According to DFT-LDA, TlCu₂Te₂ in I4/mmm, No. 139 has a density of states N(E) averaged over approximately EF ± 0.4 eV of 0.382 states/eV per atom.